Simulation summary

Crystal, Space group, Case, Method, Remark, Surface energy σ [J/m²]
MnFe7, Cmmm, "(010) surface, 7.9 Å film", PBEsol, -, 2.99
Zr8N2O, C2/m, "(010) surface, 11.5 Å film", r²SCAN, -, 2.15
hexagonal Mn₄GaC₂As, P-6m2, "(11-20) surface plane, 4.4 Å thick", PET-OMat-S (machine-learned potential), -, 1.67
Ga2PAs, P21/m, "(010) surface, 5.9 Å film", PET-OMAD-S (machine-learned potential), -, 0.74
VRh, Cmmm, "(100) surface, 11.5 Å film", BEEF-vdW, doubtful: it includes the strain energy of another functional's geometry, 2.80
NiAgCu2, I4/mmm, "(100) surface, 5.6 Å film", EAM (force field), -, 1.35
monoclinic CoCu₂Al, C2/m, "(010) surface plane, 8.1 Å thick", HSE06, doubtful: it includes the strain energy of another functional's geometry, 1.60
trigonal ZrGe₂O₆, P-31m, "(10-10) surface plane, 12.7 Å thick", SevenNet-0 (machine-learned potential), -, 1.42
monoclinic Pd₄Au₃Sn₂, C2/m, "(001) surface plane, 8.4 Å thick", r2SCAN+SOC, doubtful: it includes the strain energy of another functional's geometry, 1.30
HgZn2Te3, I-4m2, "(100) surface, 6.6 Å film", PBEsol, -, 0.30
tetragonal Rb₂TeO₂F₄, I4/m, "(101) surface plane, 15.3 Å thick", HSE06, -, 0.10
orthorhombic BaCo₂Ga₅, Immm, "(010) surface plane, 13.7 Å thick", N12, doubtful: it includes the strain energy of another functional's geometry, 1.15
rhombohedral In₄GaTe₃Se₂, R-3m, "(11-20) surface plane, 8.4 Å thick", PET-OMat-S (machine-learned potential), -, 0.14
tetragonal Ba₂GeO₄ (dibarium germanate), I4/mmm, "(001) surface plane, 12.9 Å thick", WC, doubtful: it includes the strain energy of another functional's geometry, 0.42
BaCaCdPAs, Cmc21, "(100) surface, 8.7 Å film", PET-OMAD-S (machine-learned potential), -, 0.84
tetragonal YScCu₂, P4/mmm, "(110) surface plane, 7.0 Å thick", PET-OMat-S (machine-learned potential), -, 1.02